crystal  case  method  remark  result
wurtzite Al0.75Sc0.25N with 4.17% In on the cation sublattice  fully relaxed, single Al34Sc12In2N48 SQS  HSE06 on r²SCAN+rVV10 geometries  this method missed its lab check  computed band gap (counting any defect levels) 4.8 eV
the aqueous reaction SiF3(Si(SiH3)3) + H2O2 → SiF3(OSi(SiH3)3) + H2O  undissociated molecules at 1 mol/L in pure water, no explicit solvent  DLPNO-CCSD(T)/CBS//B3LYP-D4 plus ωB97M-V/SMD solvation  checked against only a few measurements  free energy of reaction ΔGr (T = 25 °C) -510.1 kJ mol⁻¹
β-Ga2O3  point defect H_O, Wyckoff position 4i, 3-fold coordinated by Ga, average bond length 1.87 Å  HSE06 hybrid DFT  a further charge may be stable; this method missed its lab check  most positive stable charge 1 e; lowest stable charge state 0.00 e
isolated neutral Al–Hf atom pair  lowest potential curve found, separated-atom asymptote set to zero  scalar-relativistic LDA  not checked against measurements  pair interaction energy at an interatomic distance of 0.25 Å 8861.2 eV; pair interaction energy at an interatomic distance of 0.3 Å 5611.7 eV; pair interaction energy at an interatomic distance of 0.35 Å 3730.3 eV; pair interaction energy at an interatomic distance of 0.4 Å 2586.2 eV; pair interaction energy at an interatomic distance of 0.45 Å 1845.5 eV; pair interaction energy at an interatomic distance of 0.5 Å 1337.5 eV